Task: estimate the GGA-PBEsol result for ordered Ga0.5Al0.5BN2 (#38) (+2% [100] uniaxial strain, lateral dimensions fixed).
Answer: static dielectric constant κ 11.0

Task: estimate the GGA-PBE result for ordered KBr0.5I0.5 (#123) (sheared by +4.5% between the [100] and [001] axes).
Answer: static dielectric constant κ 12.9

Q: What does GGA-PBE give for AgLiTa2O6 (R3)?
A: The static dielectric constant κ is 61.4.

Q: What does GGA-PBEsol give for ordered In0.5GaAl0.5O3 (#146) (+2.4% (0001) biaxial strain)?
A: The static dielectric constant κ is 15.7.